DFT results

Compound  Space group  System  Functional  Remark  Result  measured
Cr2O3  R-3c  -  LAK  -  largest spin moment on one atom 2.770 μB  ordered moment 2.8 μB (corundum, for Cr, neutron diffraction)
FO2V  P4/mmm, No. 123  -  rSCAN  -  volume 12 Å³/atom  -
CoMoS2Se2  -  freestanding sheet, +1.5% in-plane uniaxial strain perpendicular to the shortest lattice vector  GGA-PBEsol  -  density of states within about 0.2 eV of the Fermi level 0.566 states/eV per atom; spin polarisation near the Fermi level 53.32 %; largest spin moment on one atom 0.732 μB  -
PtSe4Zr  P21/m, No. 11  -  rev-vdW-DF2  doubtful  hole mass (harmonic mean over directions) 0.589 m_e  -